DFT results

compound & theory & remark & E$_m$ along [001] [eV] & E$_m$ along [1$\bar{3}$0] [eV] & minimum migration barrier over directions, relative to the bulk value [eV] & migration barrier in the easiest direction minus the bulk's, plus the segregation energy [eV] \\
\hline
diffusion of the Ni vacancy along the Σ5 (310)[001] symmetric tilt grain boundary in CsCl-type NiAl & PBEsol & not checked against measurements & 1.23 & 2.25 & -1.41 & -1.47 \\